Crystal  Space group  Functional  Volume [A^3/atom]
HfLi2S3  P-3m1  r²SCAN+rVV10  19.6